DFT results

Compound, Symmetry, Case, Method, Result
CaAlTeBr3, P3m1, "temperature: 300, carriers: holes, doping: 19", r2SCAN, "mobility of holes at 300 K by AMSET along the second-best axis 39 cm²/(V s); share of polar phonons in the pure crystal's scattering of holes at 300 K 86 %; holes' deformation potential 2.2 eV; electronic permittivity, as AMSET was given it 3.8"
RbNaPb₂O₃, R32, "temperature: 300, carriers: holes, doping: 19", r2SCAN, mobility of holes at 300 K by AMSET along the second-best axis 22 cm²/(V s); share of polar phonons in the pure crystal's scattering of holes at 300 K 96 %; mobility with 10¹⁹ holes per cm³ at 300 K by AMSET 21 cm²/(V s); conductivity with 10¹⁹ holes per cm³ at 300 K by AMSET 33 S/cm; peak figure of merit with holes at 300 K for an assumed lattice 0.13; holes' deformation potential 1.4 eV